Calculated properties

| Compound | Case | Functional | Remark | Result |
|---|---|---|---|---|
| amorphous InGaZnO4 (cooled at 270 K/ps) | 11 non-hydroxyl O atoms (those within 4 Å of the defect) at interstitial H (charge +1; as a hydroxyl; nearest metals Ga at 2.5 Å, Zn at 2.5 Å, Ga at 2.7 Å, Ga at 3.4 Å and In at 3.4 Å) | r2SCAN | not checked against measurements; a learned potential made the glass; without the cell's charged background, about 0.2 eV higher per unit of positive charge | mean O 1s binding energy shift in the initial-state approximation, relative to the same atoms without the defect 0.19 eV |
| amorphous Hf0.5Zr0.5O2/amorphous SiO2 heterostructure | model's 15 O atoms bonded to two Zr and one Hf in the amorphous Hf0.5Zr0.5O2 in a stack | PBEsol on HSE06 geometries | atoms' shifts narrowly missed their lab check; one small model of the interface | mean initial-state O 1s binding energy shift relative to the average in the amorphous Hf0.5Zr0.5O2 interior 0.07 eV; lowest initial-state O 1s BE shift with respect to the average line position inside the a-Hf0.5Zr0.5O2 -0.17 eV; highest initial-state contribution to the oxygen 1s binding-energy shift relative to the mean line inside the a-Hf0.5Zr0.5O2 0.28 eV |
| amorphous In-Ga-Zn oxide (In:Ga:Zn = 4:2:3) | 13 O atoms (those within 4 Å of the defect) at an O vacancy holding one H (charge +1; as H on metal; the missing O was bonded to 3 In; nearest metals In at 2.0 Å, In at 2.2 Å, In at 2.2 Å, Ga at 3.0 Å and Zn at 3.1 Å) | r2SCAN | not checked against measurements; a learned potential made the glass; without the cell's charged background, about 0.2 eV higher per unit of positive charge | mean O 1s binding energy shift in the initial-state approximation, relative to the same atoms without the defect 0.19 eV |
| amorphous In-Ga-O with In:Ga = 1:1 | 11 O atoms (those within 4 Å of the defect) at an O vacancy (charge 0; the missing O was bonded to 3 In and 1 Ga; nearest metals Ga at 1.7 Å, In at 2.0 Å, In at 2.5 Å, In at 2.7 Å and In at 3.2 Å) | r2SCAN | not checked against measurements; a learned potential made the glass; it may ionize in a larger cell | mean O 1s binding energy shift in the initial-state approximation, relative to the same atoms without the defect 0.06 eV |
| amorphous In-Ga-O with In:Ga = 1:2 | 16 O atoms (those within 4 Å of the defect) at an O vacancy holding two H (charge 0; as two H on metals; the missing O was bonded to 4 Ga; nearest metals Ga at 1.6 Å, Ga at 2.1 Å, Ga at 2.3 Å, Ga at 2.3 Å and Ga at 3.2 Å) | r2SCAN | not checked against measurements; a learned potential made the glass | mean O 1s binding energy shift in the initial-state approximation, relative to the same atoms without the defect -0.03 eV |
| amorphous In-Ga-Zn-O (In:Ga:Zn = 3:2:1) | 10 O atoms (those within 4 Å of the defect) at an O vacancy (charge +2; the missing O was bonded to 3 In and 1 Ga; nearest metals In at 2.1 Å, In at 2.5 Å, In at 2.5 Å, Ga at 2.8 Å and Ga at 3.7 Å) | r2SCAN | not checked against measurements; a learned potential made the glass; without the cell's charged background, about 0.2 eV higher per unit of positive charge | mean O 1s binding energy shift in the initial-state approximation, relative to the same atoms without the defect -0.03 eV |
| a-In2O3 | 11 O atoms (those within 4 Å of the defect) at an O vacancy (charge 0; the missing O was bonded to 3 In; nearest metals In at 1.7 Å, In at 2.0 Å, In at 2.6 Å, In at 3.8 Å and In at 3.8 Å) | r2SCAN | not checked against measurements; a learned potential made the glass; it may ionize in a larger cell | mean O 1s binding energy shift in the initial-state approximation, relative to the same atoms without the defect 0.06 eV |
| amorphous In-Ga-Zn-O (In:Ga:Zn = 2:1:2) | 12 O atoms (those within 4 Å of the defect) at an O vacancy (charge 0; the missing O was bonded to 3 In and 1 Ga; nearest metals Ga at 1.6 Å, In at 1.9 Å, In at 2.4 Å, In at 2.4 Å and Ga at 3.5 Å) | r2SCAN | not checked against measurements; a learned potential made the glass | mean O 1s binding energy shift in the initial-state approximation, relative to the same atoms without the defect 0.09 eV |